Simulation summary

formula, case, functional, remark, isotropic component of the ⁶⁹Ga hyperfine coupling tensor [MHz], smallest-magnitude principal value of the ⁶⁹Ga hyperfine tensor [MHz], gallium-69 principal hyperfine parameter A of intermediate magnitude [MHz], largest-magnitude principal component of the gallium-69 hyperfine interaction [MHz]
amorphous Ga-Zn oxide (Ga:Zn = 5:1), "Ga atom (neighbours O at 1.82, 1.83 and 1.84 Å; nearest metal Ga at 2.80 Å; 1.68 Å from the defect) at an O vacancy with one H 2.5 Å away (charge 0; as H on metal; the missing O was bonded to 2 Ga and 1 Zn; the metals nearest to the vacant site are Ga at 1.7 Å, Ga at 1.8 Å, Zn at 2.4 Å, Ga at 2.9 Å and Ga at 3.1 Å)", LAK on r²SCAN geometries, not checked against measurements; a learned potential made the glass; the isotropic part lacks core polarization; this form is never the stable one in HSE06, 493, 436, 441, 602
amorphous Ga-Zn-O with Ga:Zn = 2:1, "Ga atom (neighbours O at 1.82, 1.85 and 1.88 Å; nearest metal Ga at 2.91 Å; 1.63 Å from the defect) with the most spin in its sphere at an O vacancy (charge +1; the missing O was bonded to 3 Ga; nearest metals Ga at 1.6 Å, Ga at 2.1 Å, Ga at 2.2 Å, Ga at 3.1 Å and Zn at 3.3 Å)", LAK on r²SCAN geometries, not checked against measurements; a learned potential made the glass; the isotropic part lacks core polarization; this form is never the stable one in HSE06, 2233, 2152, 2153, 2395